First-principles data

r2SCAN on HSE06 geometries run on beta-Si3N4 [P63/m], interstitial Ir, charge 0, spin 1/2, about C1 symmetry, nucleus: Ir with 3 N at 2.23 to 2.43 Å and 1 Si at 2.34 Å, part of the defect and with the most spin (remark: transition-metal guests' couplings missed their lab check; the orbital term is left out, and may be large; the isotropic part lacks core polarization; in a test radical the isotropic part was over 25% off the all-electron value) finished: anisotropic ¹⁹³Ir hyperfine constant b (A∥ = a + 2b) = -11.8 MHz